{"compound": "silicon (Si)", "space_group": "Fd-3m", "system": "ordered alloy with lead at a site fraction x = 1/16 on the silicon sublattice, neutral Si15Pb cell of symmetry F-43m, in shear on (111) along [11-2], other stresses relaxed", "method": "PBEsol", "Cauchy shear stress at 21% shear strain [GPa]": 5.09, "Cauchy shear stress at 24.5% shear strain [GPa]": 5.32, "Cauchy shear stress at 26.9% shear strain [GPa]": 5.42, "Cauchy shear stress at 28% shear strain [GPa]": 5.40, "Cauchy shear stress at 29.8% shear strain [GPa]": 5.26, "Cauchy shear stress at 31.5% shear strain [GPa]": 5.05}